DFT results

Ca3TlN (space group Pm-3m), neutral Ca interstitial, 40-atom cell, from the pure elements
functional: PET-OMat-S (machine-learned potential)
ΔEf: 2.37 eV

CaMg6In4 (space group P-6m2), neutral Mg vacancy (11-fold site), 33-atom cell, from the pure elements
functional: DFT-LDA
remark: doubtful: it includes the strain energy of another functional's geometry
ΔEf: 0.97 eV

hexagonal titanium platinum telluride (Ti6PtTe2) (space group #189), Vac_Te× defect, 27-atom cell, from the pure elements
functional: DFT (PBEsol)
ΔEf: 4.03 eV

tetragonal yttrium osmium silicide (YOs2Si2) (space group #139), Os_Si× defect, 25-atom cell, from the pure elements
functional: HSE06 hybrid DFT
remark: doubtful: it includes the strain energy of another functional's geometry
ΔEf: 2.87 eV

tetragonal ordered Zr0.25Ti0.75Fe (space group #123), Zr_Ti× defect (site 2 of 3), 32-atom cell, from the pure elements
functional: DFT (PBEsol)
ΔEf: 0.63 eV

monoclinic intermetallic BaAg6In6 (space group #12), Ba_In× defect (site 1 of 3), 26-atom cell, from the pure elements
functional: DFT-LDA
remark: doubtful: it includes the strain energy of another functional's geometry
ΔEf: -0.02 eV

Ba2Sr2Pd (space group P4/mmm), neutral Pd vacancy, 30-atom cell, from the pure elements
functional: r2SCAN+SOC
remark: doubtful: it includes the strain energy of another functional's geometry
ΔEf: 1.20 eV

Ba3VO5 (space group I4/mcm), neutral Ba interstitial, 36-atom cell, from the pure elements
functional: WC
remark: doubtful: it includes the strain energy of another functional's geometry
ΔEf: 4.13 eV

tetragonal strontium iridium silicide (SrIr2Si2) (space group #139), Ir_Si× defect, 45-atom cell, from the pure elements
functional: r2SCAN meta-GGA
ΔEf: 2.45 eV

trigonal ordered ZnSe0.25Te0.75 (space group #156), Zn_i× defect, 32-atom cell, from the pure elements
functional: r2SCAN meta-GGA
ΔEf: 2.17 eV

tetragonal intermetallic SrAu4ZnIn (space group #119), Vac_In× defect, 28-atom cell, from the pure elements
functional: HSE06 hybrid DFT
remark: doubtful: it includes the strain energy of another functional's geometry
ΔEf: 1.19 eV

orthorhombic ordered HfTa0.5Nb0.5O4 (space group #35), Vac_Hf× defect (site 2 of 2), 24-atom cell, from the pure elements
functional: DFT (PBEsol)
ΔEf: 2.49 eV